an m-Hf0.5Zr0.5O2 (-101) slab in vacuum (P21/c, 8 cation layers) (layered Hf/Zr ordering, 3 adsorbed H2O per face, 35 Å² surface cell) was studied in r²SCAN+rVV10 (remark: not checked against measurements), where its average cation Bader charge in cation layer 1 from the surface (averaged over both surfaces) equals 2.68 e, its average cation Bader charge in cation layer 2 from the surface (averaged over both surfaces) equals 2.66 e, its average cation Bader charge in cation layer 3 from the surface (averaged over both surfaces) equals 2.66 e and its average cation Bader charge in cation layer 4 from the surface (averaged over both surfaces) equals 2.66 e. the gas-phase reaction Fe(dmap)3 + H2O → Fe(OH)(dmap)2 + Hdmap (dmap: 1-dimethylamino-2-propoxo) was studied in ωB97M(2)//PBE0-D3(BJ) (remark: not checked against measurements; the saddle lies below the separated products; the reactants first form a complex; the barrier from the reactants' complex may be much higher), where its single-step enthalpy of the transition state relative to separated reactants at 298 K equals -2.3 kJ/mol. A Bi-on-Al substitution in alpha-aluminum oxide (charge +2, atom: O with 3 Al at 1.87 to 2.05 Å and 1 Bi at 2.01 Å, 2.0 Å from the defect) was studied in r²SCAN, where its ground-state q_Bader(O) equals -1.41 e and its defect-induced change in the Bader charge on oxygen equals 0.26 e. A free-standing 0.73 nm thick (111) film of cubic molybdenum (Mo) in Im-3m, No. 229 (8-atomic-layer slab, ordered F adsorption on the top side at a coverage of 5.8 × 10¹⁴ atoms/cm², conduction along [10-1] at 300 K) was studied in r²SCAN (remark: not checked against measurements), where its ballistic conductance per unit width for a Fermi level shift of -0.2 eV equals 5.89 G₀/nm, its ballistic conductance per unit width for a Fermi level shift of -0.1 eV equals 6.07 G₀/nm, its ballistic conductance per unit width for a Fermi level shift of +0.1 eV equals 4.72 G₀/nm and its ballistic conductance per unit width for a Fermi level shift of +0.2 eV equals 3.29 G₀/nm. Within CCSD(T)//ωB97X-D3(BJ), the gas-phase reaction between CoCl2 and atomic H yielding CoCl and HCl by abstraction (remark: the same calculation in ωB97M-V missed its lab check on transition metals' reaction enthalpies; a large T1 diagnostic) is found to have a 298 K reaction enthalpy of -13.6 kJ/mol. A Hf atom (bonded to 7 O at 2.00 to 2.29 Å; 5.5 Å into the monoclinic HfO2(010) from the electrode's outer plane) in a stack of O-enriched TiN(001)/monoclinic HfO2(010)/TiN(001) heterostructure (O excess of 3.7 nm⁻²) was studied in r²SCAN (remark: one small model of the interface), where its Bader partial charge q of hafnium (ground state) equals 2.74 e. the reaction MoF* → Mo* + F* on Si-terminated Mo3Si(110) was studied in r²SCAN+rVV10//rev-vdW-DF2 (remark: the same calculation in rev-vdW-DF2 missed its lab check; the saddle has no imaginary mode on a rigid slab; an earlier saddle may be higher), where its forward barrier Ea,fwd, referenced to the adsorbed reactant equals 1.11 eV. A Hf atom (in HHfI2O; bonded to O and 2 I, and to 2 O of the surface) of the adsorbed product of the step O-HfI3* + H2O → O-HfI2(OH)* + HI (earlier: HfI4 binds at O-H and loses I as HI) on α-cristobalite SiO2(101) with 4.9 single silanols per nm² (coverage 0.61 per nm²) was studied in HSE06 ΔSCF on r²SCAN+rVV10 geometries (remark: not checked against measurements; the product may have lower forms; less sure for a transition metal in a compound), where its ΔBE(Hf 4f7/2) vs. gas-phase HfI4 (reference Hf bonded to 4 I) equals -0.37 eV. A Ga atom (bonded to 5 O; to 4 O without the defect; 3.98 Å from the defect) at interstitial H (charge -1; as H on metal; nearest metals Ga at 1.6 Å, Ga at 2.5 Å, In at 2.7 Å, Ga at 2.9 Å and Ga at 3.4 Å) in amorphous In-Ga-Zn oxide (In:Ga:Zn = 1:4:1) was studied in HSE06 on r²SCAN geometries (remark: such values missed their lab check; a learned potential made the glass; usually not the lowest form at this charge), where its quadrupole interaction constant C_Q of the ⁷¹Ga nucleus equals -20.5 MHz. Within HSE06, a pair made of interstitial O and an interstitial H atom in monoclinic IGZO (InGaZnO4) in P2/m, No. 10 (cation-ordered structure, total magnetic moment 1 μB for q = 0 and 0 μB for q = -1) (remark: one charge is never the lowest (negative U)) is found to have an ε(−/0) − Ev of 1.36 eV and an Ec − ε(−/0) of 1.66 eV. the Mn + Tc system (two neutral atoms in free space) (lowest electronic state found, relative to the separated-atom limit) was studied in scalar-relativistic Hartree-Fock (remark: not checked against measurements), where its energy relative to the separated atoms at R = 2 Å equals 3.759 eV. Hf(OiPr)4 adsorbed on bare β-Mo2N(001) (undissociated, 0.69 molecules/nm²) was studied in r²SCAN+rVV10 (remark: the surface is metastable, as it has a lower form), where its net Bader charge of the adsorbate equals -0.81 e and its change in work function on adsorption (ΔΦ) equals -1.37 eV.